compound  case  method  remark  result
corundum (Al$_{2}$O$_{3}$)  nearest-neighbor $\mathrm{F_{O}}$–$\mathrm{H_{i}}$ pair, μ$_{tot}$(q = +3) = 1 μB, μ$_{tot}$(q = +2) = 0 μB, q = +3 in a metastable atomic configuration  HSE06  the pair isn't bound at some charges  trap level E$_{t}$ − E$_{v}$ (2+/3+) 0.12 eV; trap depth E$_{c}$ − E$_{t}$ (2+/3+) 7.99 eV
interstitial Si near the interface of Si4O5N2 on Si(001)  1.6 Å into the Si from interface 1, bonded to 1 N + 1 O + 1 Si at charge +2, bonded to 2 Si at charge -1  HSE06  one site in one model; shallow levels aren't counted; the defect moves or rebonds away from this site  thermodynamically stable charge state across the entire band gap of Si 0.00 e